B4Ir4RhY2 (Fmmm), V_Ir^{×} (site 2 of 2), 33-atom supercell, elemental reference states
functional: DFT-LDA
remark: doubtful: it includes the strain energy of another functional's geometry
defect formation energy: 3.35 eV

Ag4BaPd2(100) (I4/mmm), 7.0 Å thick layer
functional: DFT (PBEsol)
work function Φ: 3.93 eV